At the r2SCAN level, Pb on Al's site in alpha-Al2O3 [R-3c] (in its lowest form at each charge) (remark: the supercell may bias an open shell's anisotropy; not checked against measurements) shows a P_min (q = 0), lowest principal value of the elastic dipole tensor Pij (P > 0 for expansion) of 18.5 eV, a median of the three elastic dipole tensor eigenvalues for the defect with charge 0 (positive when the crystal tends to expand) of 28.7 eV and a P1 in the 0 charge state (elastic dipole principal values ordered P1 ≥ P2 ≥ P3, positive for dilatation of the crystal) of 28.7 eV.
According to r2SCAN+rVV10, Li-doped antipolar orthorhombic Pbca HfO2 with 6.25% Li on the cation sites and 4.69% charge-compensating O vacancies on the O sites (cell and ions relaxed to zero stress, single Hf30Li2O61 SQS cell) has a volume/cation of 32.94 Å³.
At the rev-vdW-DF2 level, Rh(Me-amd)(CO)2 adsorbed on Rh(111) precovered with 1.9 Me-amd per nm² (1.57 nm² cell, Me-amd: N,N'-dimethylacetamidinate) shows a Bader net charge Q_ads of -0.79 e, an adsorption-induced work function change of -0.07 eV and a wavenumber of the stiffest harmonic adsorbate mode of 3082 cm⁻¹.
At the HSE06 level, Sr-substituted polar orthorhombic Hf0.5Zr0.5O2 with Sr on 3.12% of cation sites, having compensating vacancies on 1.56% and uncompensated vacancies on 1.56% of its O sites (cell and ions relaxed to zero stress, single Zr16Hf15SrO62 SQS cell) (remark: not checked against measurements) shows an a-axis lattice parameter of 5.251 angstrom, a unit-cell parameter b of 5.058 angstrom and a unit-cell edge c of 5.098 angstrom.
According to PBEsol ΔSCF on r2SCAN+rVV10 geometries, a surface O atom (bonded to Zn, and to W of the adsorbate; 0.2 Å above the adsorbate-free surface's top heavy atom) beside the adsorbed product of the step O-H* + WF6 → O-WF5* + HF on hydroxylated w-ZnO(10-10), 3.0 OH_t + 3.0 OH_b + 3.0 H2O per nm² (adsorbate coverage of 0.75 per nm²) (remark: its lab check passed, but had no case like this; the product may have lower forms; less sure, as electrons probably drifted into a level that the hole pulls down) has a BE(O 1s) relative to E_vac of the surface prior to adsorption (single-line experimental calibration) of 536.53 eV and a ΔBE(O 1s) vs. the substrate peak of 1.49 eV.
At the r2SCAN level, an O atom (bonded to 3 In and 1 Zn; 2.80 Å from the defect) at an O vacancy (charge 0; the missing O was bonded to 3 In; nearest metals In at 1.7 Å, In at 2.1 Å, In at 3.4 Å, In at 3.6 Å and In at 3.8 Å) in amorphous oxide of In and Zn in the atomic ratio 2:1 (remark: not checked against measurements; a learned potential made the glass; it may ionize in a larger cell; with the core hole its sign may differ) shows an initial-state chemical shift of the O 1s binding energy from its mean in the defect-free film of -0.19 eV and an initial-state contribution to the O 1s binding energy shift, referenced to the same atom with no defect present of -0.07 eV.
At the LC-ωPBE-D3(BJ)/SMD//B3LYP-D4 level, the wet-etch step in which HF in water breaks the Si-N bond of the SiCN cluster model Si(OH)3-N(CH3)SiH3 (extra explicit waters: 3, etchant: 1 M, mechanism: associative) (remark: this method missed its lab check) shows a ΔG(separated reactants → reactant complex) at 25 °C of 22.7 kJ mol⁻¹, a G_rel of the 1st TS (forming Si–F bond, 25 °C, zero at separated reactants) of 40.3 kJ mol⁻¹, a ΔGIM relative to the sum of the isolated reactants (adduct intermediate, T = 25 °C) of -16.6 kJ mol⁻¹, a G_rel(TS2) at 25 °C (Si–N bond rupture, isolated reactants = 0) of -3.2 kJ mol⁻¹ and a relative Gibbs energy of the post-reaction complex (25 °C, separated reactants as zero) of -34.1 kJ mol⁻¹.
At the PBEsol ΔSCF on r2SCAN+rVV10 geometries level, a C atom (in C14H17Ru; bonded to H and 2 C, and to 2 Ta of the surface) of reacted Ru(EtCp)2 (split into C14H17Ru (on Ta) and H (on Ta)) on bare (110)-oriented tantalum surface (adsorbate coverage of 0.81 per nm²) (remark: not checked against measurements; other products may be lower) shows a core-level C 1s binding-energy shift (relative to C bonded to H, 2 C and Ru in gaseous Ru(EtCp)2, the lower in binding energy of 2 such, after adding the adsorbate-free surface's work function) of -0.53 eV.
At the harmonic transition-state theory on RPBE//rev-vdW-DF2 level, the elementary step CF3C(O)CHC(CF)O* → CF2C(O)CHC(CF)O* + F* on the Al/Cu-terminated η2-CuAl(001) surface, with cell axes ordered b < c < a shows a log10 of the forward rate coefficient in s⁻¹ at 200 °C of 8.4, a log10 of the forward rate coefficient in s⁻¹ at 300 °C of 9.1, a log10 of the forward rate coefficient in s⁻¹ at 400 °C of 9.7 and a log10 of the site-normalized backward rate constant in s⁻¹ at unit coverages, 300 °C of -0.3.
According to optB88-vdW//rev-vdW-DF2, ZrI2(ads) → ZrI(ads) + I(ads) on Al-terminated D023-ZrAl3(110) (remark: the same calculation in rev-vdW-DF2 missed its lab check) has an Ea from the adsorbed reactant of 0.57 eV.
At the r2SCAN level, Ar_i migration in titanium monosilicide [Pnma] (highest saddle for diffusion along [010], Ar coordinated by 3 Ti and 2 Si, host Ti off lattice sites) shows a lower vibrational energy ħω of Ar perpendicular to the migration path (host atoms fixed) of 38 meV and an upper local-mode energy ħω_⊥ of argon transverse to the path (frozen host) of 50 meV.
At the TASK on r2SCAN geometries level, MgZnO2 (Pmc21) with Ga on 3.12% of the Zn sites (6.6×10²⁰ cm⁻³) (ordered alloy, periodic array of neutral dopants, at the undoped r2SCAN lattice, no spin-orbit coupling) (remark: not checked against measurements) shows an EV(doped) − EV(undoped) with the host cores aligned of -0.007 eV, a VBM spectral weight of 94 %, a gallium character of the valence band edge of 0.0 %, a conduction-band shift ΔEc relative to the undoped crystal, aligned at the host cores of -0.105 eV, a spectral weight PKm(k) of the conduction band edge state of 99 % and a Ga contribution to the conduction band minimum of 2.8 %.
At the rev-vdW-DF2 level, an ordered monolayer of the alkyne C12H5F17 (R-C≡CH → RCC* + ½ H2, R = 1H,1H,2H,2H-perfluorodecyl) on bare (111)-oriented aluminum surface (3.63 molecules/nm², 1 per cell) (remark: not checked against measurements; a thicker slab binds a little more weakly) shows an energy change per molecule on reaction of the gas with the uncoated surface (negative if energy is released) of -1.10 eV and an area-normalised energy of reaction between the uncoated substrate and the vapour (negative when exothermic) of -4.0 eV/nm².
According to HISS, C at the Si site near the interface of nitrided SiO2 over 4H-SiC(11-20) (4H-SiC side of interface 1, 2.3 Å deep, C_3N_1 site) (remark: one site in one model; shallow levels aren't counted) has an equilibrium charge state for EF = E_VBM of 4H-SiC of 1 e and an equilibrium defect charge with EF aligned to the bottom of the conduction band of 4H-SiC of 0.00 e.
At the PBEsol level, polar orthorhombic Hf0.5Zr0.5O2 (space group 29) with cation-site Ga at 12.5% and compensating O vacancies on 3.12% of the O sublattice ((001)-oriented film at 0% biaxial strain, single Hf14Zr14Ga4O62 special quasirandom structure, lowest unconstrained polarization-switching path found for 32 formula units) (remark: not checked against measurements) shows a polarization reversal barrier of 62.2 meV per formula unit.
According to DD-PBE0, F on O's site in amorphous Ga-Zn oxide (Ga:Zn = 1:1) (at an O site originally bonded to Ga at 1.86 Å, Ga at 1.87 Å, Zn at 1.93 Å) (remark: a learned potential made the glass; not checked against measurements; one site in one model) has a reaction energy ΔE for V_O (charge 0) + ½F2 → filled site (charge +1) with EF at the conduction band minimum (negative if favourable) of -3.34 eV and a reaction energy ΔE for V_O (charge +2) + ½F2 → filled site (charge +1) with EF at the conduction band minimum (negative if favourable) of -5.63 eV.